{"compound": "Ca3CuRhO6", "space_group": "C2/c", "system": "neutral Li interstitial, 44-atom cell", "method": "GGA-PBEsol", "remark": "doubtful", "net spin magnetisation per cell [μ_B]": 1}
{"compound": "BiIrP", "space_group": "P2₁/c, no. 14", "method": "HSE", "calculated electronic band gap [eV]": 0.41}
{"compound": "NbOBr2", "space_group": "P-1", "system": "sheet, 2 layers", "method": "r²SCAN", "VBM depth below vacuum [eV]": 5.96}
{"compound": "VMo4Ge3", "space_group": "I4/mcm", "system": "(101) surface, 4.3 Å film", "method": "HSE", "electron work function [eV]": 4.45}
{"compound": "(101)-oriented CoSnTi₄ surface", "space_group": "P4/mcc, no. 124", "system": "8.0-Å-thick slab", "method": "r2SCAN+rVV10", "specific surface energy [J m-2]": 1.75}
{"compound": "HfNi₄P₂", "space_group": "P4₂/mnm, no. 136", "system": "neutral phosphorus on the nickel site (P_Ni), cell size N_atoms = 28", "method": "r2SCAN+rVV10", "average DOS within approximately ±0.4 eV of the Fermi level [states/eV per atom]": 0.548}
{"compound": "N₄TiV₂Zr", "space_group": "R3m, no. 160", "system": "oxygen substituting for nitrogen (O_N) (site 4 of 8), x_O = 12.5%", "method": "r²SCAN", "length of lattice vector a [Å]": 3.032, "cell length c [Å]": 58.89, "mean distance between the dopant and its 6 nearest neighbours [Å]": 2.213, "lattice volume change on a per-atom basis [%]": 1.013}
{"compound": "AgCaGaMg", "space_group": "F-43m, no. 216", "method": "HSEsol", "average DOS within approximately ±0.2 eV of the Fermi level [states/eV per atom]": 0.404, "⟨v_F⟩ [10⁵ m/s]": 8.361}
{"compound": "(010)-oriented NiSc₃Zn₂ surface", "space_group": "Cmmm, no. 65", "system": "13.7-Å-thick slab", "method": "r²SCAN", "electron work function [eV]": 3.93}
{"compound": "HfTaSe2Te2", "space_group": "P2/m", "system": "sheet, 2 layers", "method": "optB88-vdW", "calculated electronic band gap [eV]": 0.00}
{"compound": "Hg₄Ni", "space_group": "Im-3m, no. 229", "system": "neutral mercury on the nickel site (Hg_Ni), cell size N_atoms = 25", "method": "BEEF-vdW", "average DOS within approximately ±0.4 eV of the Fermi level [states/eV per atom]": 0.310}
{"compound": "Co₄FeTa", "space_group": "F-43m, no. 216", "method": "r²SCAN", "length of lattice vector a [Å]": 6.621}